DFT results

formula, space group, theory, volume [Å³ per atom]
Ga3Al2As5, I-4m2, GFN1-xTB (tight binding), 23.1